Computed values

| compound | space group | system | theory | result | lab value |
|---|---|---|---|---|---|
| CaAl2As2O7(01-12) slab | R32 | - | DFT (r2SCAN) | E_surf 0.96 J m⁻² | - |
| FeCo4In5 | P4/mmm | - | DFT (r2SCAN) | formation enthalpy 0.21 eV per atom | - |
| Cu2MgSnTe4 | I-4 | - | r2SCAN+rVV10 | volume 29.6 Å³ per atom | - |
| HfTa3Ga2 | Fmm2 | - | DFT (r2SCAN) | volume 17.3 Å³ per atom | - |
| MnSiF6(01-15) slab | R-3 | - | r2SCAN+U | E_surf 0.60 J m⁻² | - |
| ZnGaAlTe4 | I-4 | - | r2SCAN+rVV10 | formation enthalpy -0.50 eV per atom | - |
| ZnBeO2 | I-42d | - | DFT (r2SCAN) | magnetic moment per atom 0.00 μB per atom | - |
| cubic Ti2C | - | - | DFT (r2SCAN) | modulus of rigidity 80 GPa; E-modulus 203 GPa | - |
| InGaAsP | R3m | - | hybrid DFT (HSE06) | calculated minimum vertical gap between the valence and conduction bands 0.66 eV | - |
| Heusler Ni2MnSn | Fm-3m | transition: Curie | r2SCAN linear response | linear-response mean-field estimate of the Curie point 540 K; Curie-Weiss temperature from linear response 540 K; spin-wave bandwidth (linear response) 92 meV | Curie-Weiss temperature = 363 K (L2_1 Heusler) |
| Ga2VSe4 | P-3m1 | - | hybrid DFT (HSE06) | calculated band gap Eg 0.94 eV | - |
| Mg3Se2S | P-3m1 | - | hybrid DFT (HSE06) | calculated minimum vertical gap between the valence and conduction bands 3.64 eV | - |